Computed values

compound, space group, system, theory, result
rhombohedral YPrO2, R-3m, -, HISS, V/N 20.0 Å³ per atom
trigonal Rh9NbTa2, P-3m1, -, optB88-vdW, density of electronic states g(E) within roughly 0.4 eV on either side of the Fermi level 0.617 states/eV per atom
monoclinic In2Al2PAs3, C2/m, -, DFT-HSE06, calculated bandgap energy 0.00 eV
tetragonal Pb7Pd5, I4mm, in the Pd5Sn7 lattice, DFT-PBEsol, density of electronic states g(E) within roughly 0.4 eV on either side of the Fermi level 0.423 states/eV per atom